Simulation summary

| crystal | symmetry | case | method | remark | result |
|---|---|---|---|---|---|
| Rb<sub>6</sub>MgTl<sub>6</sub>Sn<sub>6</sub> | R-3, No. 148 | (02-21) surface | r2SCAN | perhaps lowered by a distortion | specific surface energy 0.17 J/m^2 |
| Cu2InSbS4 | Cmc21 | - | HSE06 | - | calculated energy band gap 1.10 eV |
| HfTa2N2 | R-3m | - | r2SCAN | - | G 89 GPa; Young's modulus of elasticity 241 GPa |
| Y<sub>2</sub>Ti<sub>3</sub>O<sub>9</sub> | Pnma, No. 62 | - | r2SCAN | - | density 4.74 g/cm3; energy above the lowest-energy combination of other phases 50 meV atom⁻¹; cohesive energy E<sub>c</sub> 6.96 eV/atom |
| LaNdRhIrO6 | Cm | (101) surface | r2SCAN | may be polar | specific surface energy 1.53 J/m^2 |
| KMgHF<sub>2</sub> | Pmma, No. 51 | - | r²SCAN+rVV10 | - | volume per atom 12.5 A^3/atom |
| Fe2Ni3Cu | Cmmm | (311) surface | r2SCAN | - | specific surface energy 2.02 J/m^2 |
| Ti<sub>4</sub>P<sub>3</sub>S | P6<sub>3</sub>/mmc, No. 194 | - | r2SCAN | - | incompressibility 137 GPa |
| Ti<sub>2</sub>AlO | P6<sub>3</sub>/mmc, No. 194 | spin-orbit: if heavy | r2SCAN | - | ρ(300 K) for 8 nm × 8 nm wire (r2SCAN, SOC-corrected where applicable) 61.0 μΩ cm |
| Li<sub>2</sub>Ba<sub>6</sub>AgRe<sub>3</sub>N<sub>12</sub> | P2<sub>1</sub>/m, No. 11 | gap: HSE06 | Meep, on r²SCAN with the gap of HSE06 | - | mask's best-focus shift between two pitches 10.7 nm; dense L/S contrast of the mask 100 % |
| rutile TiO2 | P42/mnm | temperature: 900, bands: hse06, carriers: holes, doping: 19 | perturbation theory (r²SCAN) | - | ε<sub>∞</sub> (AMSET input) 7.0 |
| Ti3Ru3P2S | P-6 | - | r²SCAN+rVV10 | - | incompressibility 234 GPa |
| LiIn3GaP3TeS | C2 | (101) surface | r²SCAN+rVV10 | - | specific surface energy 0.73 J/m^2 |
| AlGeO<sub>3</sub> | P-31m, No. 162 | (11-24) surface | r2SCAN | - | specific surface energy 1.60 J/m^2 |
| La4Ni3O10 | I4/mmm | - | r2SCAN | - | E<sub>form</sub> -2.68 eV/atom |
| GaSn<sub>2</sub>VO<sub>6</sub> | R3, No. 146 | - | r2SCAN | - | density 6.44 g/cm3; energy above the lowest-energy combination of other phases 226 meV atom⁻¹; cohesive energy E<sub>c</sub> 4.91 eV/atom |